- Rh5Fe2Si in Pbam, No. 55: r²SCAN+rVV10 D(E) averaged from about 0.4 eV below to about 0.4 eV above EF 0.503 states/eV per atom, spin polarisation near the Fermi level 12.01 %, largest on-site spin moment 3.439 μB
- InAuCu4 in C2/m, No. 12: LAK D(E) averaged from about 0.2 eV below to about 0.2 eV above EF 0.284 states/eV per atom